DFT results

## Mo occupying the Cu site at the (211) twin boundary in θ-CuAl2, areal solute density 1.36 atoms/nm²
r2SCAN meta-GGA results
remark: may include another fault beside the boundary
shortest Mo–Cu interatomic distance: 2.51 angstrom
shortest Mo–Al interatomic distance: 2.52 angstrom
segregation-induced normal expansion of the grain boundary, relative to the undecorated boundary: 0.03 angstrom